First-principles data

Crystal; Symmetry; Case; Functional; Remark; Result
rutile GeO2; P42/mnm; Mg_{i}, charge +2, no free-carrier scattering, 1e20 defects/cm³, averaged over directions; PBEsol (partly with r²SCAN force constants) + T-matrix and Boltzmann transport; "the same calculation in r2SCAN missed its lab check on dopants that give free carriers; the defect's scattering is probably a little low"; "lattice thermal conductivity at 300 K (free paths limited by boundaries to 20 nm) 10.6 W/(m K); lattice thermal conductivity at 300 K (free paths limited by boundaries to 100 nm) 16.6 W/(m K); lattice thermal conductivity at 300 K (free paths limited by boundaries to 1000 nm) 23.7 W/(m K)"
CF3 adsorbed on amorphous Al2O3 with 7.2 OH per nm²; -; coverage 0.90 per nm², intact; r²SCAN+rVV10; "not checked against measurements; one small patch, and a learned potential made the glass; the surface is metastable, as it has a lower form"; adsorption energy (negative if bound) -0.43 eV